DFT results

trigonal Ba5Ta4O15 (space group P-3m1, No. 164) by PBE+D3 → static dielectric constant 42; vs lab value: static permittivity 30 (ceramic, at microwave frequencies)
monoclinic La2Ti2O7 (space group P21, No. 4) by HSEsol → static dielectric constant 51; vs lab value: static permittivity 47 (ceramic, at 7.8 GHz)
wolframite-type MnMoO4 by HSE06 hybrid DFT → static dielectric constant 17; vs lab value: MnMoO4 (C2/m): static permittivity 8.5 (ceramic, microwave frequency)
orthorhombic YFeO3 by HSEsol → static dielectric constant 25